Formula	Symmetry	Functional	V/N [Å^3/atom]
rhombohedral Cd5SeTe4	R3m	PET-OMat-S (machine-learned potential)	35.0